o-HfO2 in #29, Ta-N pair (Ta_Hf–N_O), lowest-energy configuration for each charge state; r2SCAN (remark: the supercell may bias an open shell's anisotropy; not checked against measurements); minimum eigenvalue of the elastic dipole tensor P(q = -1), electron chemical potential at the VBM (positive for a defect that expands the host) -1.5 eV; middle of the three eigenvalues of the elastic dipole P, charge state q = -1, Fermi level pinned at the VBM, P > 0 for expansion 3.8 eV; P1 in the -1 charge state for EF = Ev (elastic dipole principal values ordered P1 ≥ P2 ≥ P3, positive for dilatation of the crystal) 5.6 eV